DFT results

Calculations on Nb replacing Sb (Nb_{Sb}) in rhombohedral Sb₂Te₃ with DD-RSH-CAM yield a r_min(Nb–Te), charge state q = +1 of 2.82 Å, a displacement of Nb from the lattice site in charge state +1 of 0.20 Å, a r_min(Nb–Te), charge state q = 0 of 2.84 Å and a displacement of Nb from the lattice site in charge state 0 of 0.18 Å.